- fluorinated rutile GeO2(110), with 5.6 terminal F and 5.6 bridging F per nm², surface O atom (bonded to 3 Ge; 1.8 Å below the surface's top heavy atom; one of 12 alike): r2SCAN ΔSCF on r2SCAN+rVV10 geometries (remark: its lab check passed, but had no case like this) O 1s core ionization energy (vacuum-level reference, calibrated using one measured peak) 539.34 eV, ΔBE(O 1s) vs. the substrate peak 0.03 eV, initial-state component of the O 1s binding energy shift with respect to the substrate line -0.16 eV, final-state contribution to the O 1s core-level shift relative to the substrate peak 0.19 eV
- [TeO2F3(OH)]2− in water, singlet state, octahedral geometry: B3LYP-D4/C-PCM with no outer waters highest harmonic frequency 3742 cm^-1
- gas-phase reaction Rh(acac)(C4H6) → Rh(C4H6) + acac, C4H6: butadiene, acac: acetylacetonato: a collision-limit estimate on PBE0-D3(BJ) (remark: not checked against measurements) log₁₀ of the upper-bound high-pressure-limit rate coefficient in s⁻¹ at 200 °C -24.7, log₁₀ of the upper-bound high-pressure-limit rate coefficient in s⁻¹ at 300 °C -16.7, log₁₀ of the upper-bound high-pressure-limit rate coefficient in s⁻¹ at 400 °C -11.0
- polar o-ZrO2 co-doped with cation-site Ta (3.12%) and anion-site N (1.56%), relaxed lattice parameters and positions (zero stress), one Zr31TaO63N SQS, no configurational averaging: HSE06 (remark: not checked against measurements) a-axis length 5.266 Å, lattice constant b 5.052 Å, c lattice parameter 5.081 Å